| Formula | Case | Theory | Remark | Result |
|---|---|---|---|---|
| the reaction CCHCHCO* → CHCHC* + CO* on Ir(100) | - | harmonic transition-state theory on rev-vdW-DF2 | this method missed its lab check on barriers | log10 of the forward rate constant in s⁻¹ (200 °C) 5.3; log10 of the forward rate constant in s⁻¹ (300 °C) 6.8; log10 of the forward rate constant in s⁻¹ (400 °C) 7.8; log10 of the backward rate constant in s⁻¹ (300 °C, per site at unit coverages) -0.6 |
| CH₃CH(CH₃)OH* → CH₃CH(CH₂)OH* + H* on ethylbenzene-precovered Mo(110) (1.7 molecules/nm²) | 1.75 nm² cell, PhEt: ethylbenzene | harmonic transition-state theory on rev-vdW-DF2 | this method missed its lab check on clean surfaces' barriers; the search may have missed a lower arrangement of the layer; may be too fast, as any rise to the separated fragments isn't counted | log10 of the forward rate constant in s⁻¹ (200 °C) 5.9; log10 of the forward rate constant in s⁻¹ (300 °C) 7.1; log10 of the forward rate constant in s⁻¹ (400 °C) 8.0 |
| CH₂OH(ads) → CHOH(ads) + H(ads) on HfN(100) with mixed Hf/N termination | - | harmonic transition-state theory on optB88-vdW//rev-vdW-DF2 | the same calculation in rev-vdW-DF2 missed its lab check on barriers | log10 of the forward rate constant in s⁻¹ (200 °C) -2.3; log10 of the forward rate constant in s⁻¹ (300 °C) 0.4; log10 of the forward rate constant in s⁻¹ (400 °C) 2.2; log10 of the backward rate constant in s⁻¹ (300 °C, per site at unit coverages) 7.5 |
| the reaction Rh(cyclo[CH2CHCHCHCHCH])* → Rh* + cyclo[CH2CHCHCHCHCH]* on Rh(211) | - | harmonic transition-state theory on rev-vdW-DF2 | this method missed its lab check on barriers; an adsorbate's ring lies on the surface, and has nearly left its metal | log10 of the forward rate constant in s⁻¹ (200 °C) 6.4; log10 of the forward rate constant in s⁻¹ (300 °C) 7.5; log10 of the forward rate constant in s⁻¹ (400 °C) 8.3 |
| the reaction CH3CH(CH3)NCHCH3* → CH3CH(CH3)NCCH3* + H* on Ni/Si-terminated NiSi(010) (axes b < a < c) | - | harmonic transition-state theory on optB88-vdW//rev-vdW-DF2 | the same calculation in rev-vdW-DF2 missed its lab check on barriers | log10 of the forward rate constant in s⁻¹ (200 °C) 6.8; log10 of the forward rate constant in s⁻¹ (300 °C) 7.9; log10 of the forward rate constant in s⁻¹ (400 °C) 8.8; log10 of the backward rate constant in s⁻¹ (300 °C, per site at unit coverages) 6.2; log10 of the reaction probability per collision from the gas (300 °C) 0.0 |
| reaction Ru(C6H6)(tmm)* → Ru(CH2C(CH)CH2)(C6H6)* + H* on Ru(0001) precovered with 7.5 NH per nm² | 1.59 nm² cell, tmm: trimethylenemethane | harmonic transition-state theory on rev-vdW-DF2 | this method missed its lab check on clean surfaces' barriers; the layer has a lower arrangement that the search missed; may be too fast, as any rise to the separated fragments isn't counted | log10 of the forward rate constant in s⁻¹ (200 °C) 6.2; log10 of the forward rate constant in s⁻¹ (300 °C) 7.3; log10 of the forward rate constant in s⁻¹ (400 °C) 8.1 |
| reaction Ta(N(CH3)2)5* + H* → Ta(N(CH3)2)4* + HN(CH3)2* on N-terminated ε-TaN(10-11) | - | harmonic transition-state theory on r²SCAN+rVV10//rev-vdW-DF2 | the same calculation in rev-vdW-DF2 missed its lab check on barriers; the barrier may be far too high, as the path may not begin at the reactant's lowest pose; only an estimate, as no saddle converged | log10 of the forward rate constant in s⁻¹ (200 °C, per site at unit coverages) -5.7; log10 of the forward rate constant in s⁻¹ (300 °C, per site at unit coverages) -2.2; log10 of the forward rate constant in s⁻¹ (400 °C, per site at unit coverages) 0.2; log10 of the backward rate constant in s⁻¹ (300 °C, per site at unit coverages) -15.9 |
| reaction Al(MeCp)(CH3)* → Al(MeCp)* + CH3* on Al-terminated D023-ZrAl3(110) | - | harmonic transition-state theory on rev-vdW-DF2 | this method missed its lab check on barriers | log10 of the forward rate constant in s⁻¹ (200 °C) 11.3; log10 of the forward rate constant in s⁻¹ (300 °C) 11.5; log10 of the forward rate constant in s⁻¹ (400 °C) 11.6; log10 of the backward rate constant in s⁻¹ (300 °C, per site at unit coverages) 10.3 |
| elementary step Si₃H₈* → SiH₃SiH₂SiH₂* + H* on the Cl-precovered (8.8 per nm²) Si-terminated RhSi(011) surface of MnP type, axes b < a < c | 1.58 nm² cell | harmonic transition-state theory on RPBE//rev-vdW-DF2 | the barrier may be too low, as DFT didn't follow the whole path; the reactant is unbound in this method, so this means little | log10 of the forward rate constant in s⁻¹ (200 °C) 12.7; log10 of the forward rate constant in s⁻¹ (300 °C) 12.8; log10 of the forward rate constant in s⁻¹ (400 °C) 12.8 |
| reaction of adsorbed NiCl₂ with adsorbed Al to form adsorbed AlCl and adsorbed NiCl on the Al-terminated (100) facet of NiAl | - | harmonic transition-state theory on rev-vdW-DF2 | this method missed its lab check on barriers; the saddle is only one stage's, and another may be higher; DFT didn't follow the whole path | log10 of the forward rate constant in s⁻¹ (200 °C, per site at unit coverages) 5.8; log10 of the forward rate constant in s⁻¹ (300 °C, per site at unit coverages) 7.1; log10 of the forward rate constant in s⁻¹ (400 °C, per site at unit coverages) 8.0; log10 of the backward rate constant in s⁻¹ (300 °C, per site at unit coverages) 7.8 |
| CH₃N(ads) → CH₃(ads) + N(ads) on RuAl(110) with mixed Al/Ru termination | - | harmonic transition-state theory on rev-vdW-DF2 | this method missed its lab check on barriers | log10 of the forward rate constant in s⁻¹ (200 °C) -2.1; log10 of the forward rate constant in s⁻¹ (300 °C) 0.5; log10 of the forward rate constant in s⁻¹ (400 °C) 2.4; log10 of the backward rate constant in s⁻¹ (300 °C, per site at unit coverages) 0.1 |
| Al(CH₃)Cl₂(ads) → AlCl₂(ads) + CH₃(ads) on Al/Cu-terminated θ CuAl₂(101) | - | harmonic transition-state theory on r²SCAN+rVV10//rev-vdW-DF2 | the same calculation in rev-vdW-DF2 missed its lab check on barriers | log10 of the forward rate constant in s⁻¹ (200 °C) 6.2; log10 of the forward rate constant in s⁻¹ (300 °C) 7.3; log10 of the forward rate constant in s⁻¹ (400 °C) 8.0; log10 of the backward rate constant in s⁻¹ (300 °C, per site at unit coverages) 8.4; log10 of the reaction probability per collision from the gas (300 °C) 0.0 |
| reaction SiHCl3* → SiCl3* + H* on Si-terminated C54-TiSi2(111) precovered with 3.9 (Cp) per nm² | 1.82 nm² cell | harmonic transition-state theory on r²SCAN+rVV10//rev-vdW-DF2 | the same calculation in rev-vdW-DF2 missed its lab check on clean surfaces' barriers; the layer has a lower arrangement that the search missed; DFT didn't follow the whole path; the saddle is mainly another motion than the bond's breaking; may be too fast, as any rise to the separated fragments isn't counted | log10 of the forward rate constant in s⁻¹ (200 °C) -7.8; log10 of the forward rate constant in s⁻¹ (300 °C) -4.4; log10 of the forward rate constant in s⁻¹ (400 °C) -2.0; log10 of the reaction probability per collision from the gas (300 °C, if the layer doesn't block it) -17.2 |
| surface reaction CH₃NC(CH₂)NCH₃(a) → CH₃NCNCH₃(a) + CH₂(a) on Si-terminated CoSi₂(111) with Cl preadsorbed at 5.4 atoms nm⁻² | 1.12 nm² cell | harmonic transition-state theory on optB88-vdW//rev-vdW-DF2 | the same calculation in rev-vdW-DF2 missed its lab check on clean surfaces' barriers; the surface itself rearranges; the layer rearranges into a lower form than its reference; the layer has a lower arrangement that the search missed; counts from the reactant's rearranged layer; the barrier may be too low, as DFT didn't follow the whole path | log10 of the forward rate constant in s⁻¹ (200 °C) 3.5; log10 of the forward rate constant in s⁻¹ (300 °C) 5.3; log10 of the forward rate constant in s⁻¹ (400 °C) 6.6; log10 of the backward rate constant in s⁻¹ (300 °C, per site at unit coverages) 4.6 |
| reaction Si2Cl6* → SiCl2SiCl3* + Cl* on Si-terminated PtSi(011) (axes b < a < c) precovered with 3.8 CH3 per nm² | 1.58 nm² cell | harmonic transition-state theory on rev-vdW-DF2 | this method missed its lab check on clean surfaces' barriers; DFT didn't follow the whole path; may be too fast, as any rise to the separated fragments isn't counted | log10 of the forward rate constant in s⁻¹ (200 °C) 7.0; log10 of the forward rate constant in s⁻¹ (300 °C) 7.9; log10 of the forward rate constant in s⁻¹ (400 °C) 8.5; log10 of the reaction probability per collision from the gas (300 °C, if the layer doesn't block it) -4.3 |
| dissociation of adsorbed SiHCl₃ into adsorbed SiCl₃ and H on Co/Si-terminated CoSi(100) at a preadsorbed Si coverage of 13.7 nm⁻² | 1.17 nm² cell | harmonic transition-state theory on rev-vdW-DF2 | this method missed its lab check on clean surfaces' barriers; may be too fast, as any rise to the separated fragments isn't counted | log10 of the forward rate constant in s⁻¹ (200 °C) 6.5; log10 of the forward rate constant in s⁻¹ (300 °C) 7.5; log10 of the forward rate constant in s⁻¹ (400 °C) 8.3; log10 of the reaction probability per collision from the gas (300 °C) -4.8 |
| the reaction CH2CCHC* → CH2C* + CHC* on Al-terminated Ni2Al3(10-11) | - | harmonic transition-state theory on RPBE//rev-vdW-DF2 | - | log10 of the forward rate constant in s⁻¹ (200 °C) -5.0; log10 of the forward rate constant in s⁻¹ (300 °C) -1.8; log10 of the forward rate constant in s⁻¹ (400 °C) 0.4; log10 of the backward rate constant in s⁻¹ (300 °C, per site at unit coverages) -0.8 |
| SiCl₂F(ads) → SiCl₂(ads) + F(ads) on HfSi(210) (Si termination, b < c < a setting) | - | harmonic transition-state theory on r²SCAN+rVV10//rev-vdW-DF2 | the same calculation in rev-vdW-DF2 missed its lab check on barriers | log10 of the forward rate constant in s⁻¹ (200 °C) 6.1; log10 of the forward rate constant in s⁻¹ (300 °C) 7.3; log10 of the forward rate constant in s⁻¹ (400 °C) 8.1; log10 of the backward rate constant in s⁻¹ (300 °C, per site at unit coverages) 7.5 |